Formula	Symmetry	Theory	Shear modulus G [GPa]	Modulus of elasticity [GPa]	Poisson ratio (ν)	Theoretical density [g/cm^3]	Bulk modulus of elasticity [GPa]	Universal anisotropy factor AU	measured
Y3RhIr2InSn2	Amm2, #38	r²SCAN	39.5	107	0.35	9.70	120	0.98	-
CaNiH3	Pm-3m, #221	r²SCAN	60.5	151	0.25	3.94	101	0.00	-
Ca2RhIn	Cm, #8	r2SCAN+rVV10	11.4	29.9	0.32	4.70	9.4	13	-
V4Ga5Al	P4/m	r²SCAN	76.0	189	0.24	6.70	122	0.82	-
ScPdGa	Pnma, #62	r²SCAN	35.2	95.8	0.36	7.10	108	0.91	-
VNi9Al2	P4/mmm, #123	r²SCAN	108	277	0.29	8.04	216	0.94	-
sodium vanadium jarosite (NaV3(SO4)2(OH)6)	-	r2SCAN+U	39.4	97.4	0.24	3.03	56.3	0.70	-
Ag3Sn	Pmm2	r²SCAN	22.0	60.7	0.38	9.64	83.9	0.69	Ag3Sn (Pmmn): Young's modulus 99 GPa (296 K), density 9.83 g/cm³ (aged filings)